DFT results

Sc2TiB5 (space group Cmcm) by r2SCAN => heat of formation -0.9 eV per atom
Ba4Ca2NdAgHf8O24 (space group P1) by r2SCAN => heat of formation -3.5 eV per atom
Lu3SiSe2 (space group Immm) by r2SCAN => heat of formation -1.6 eV per atom
CoFeHf₂ (space group Fm3̄m) by r2SCAN => heat of formation -0.3 eV per atom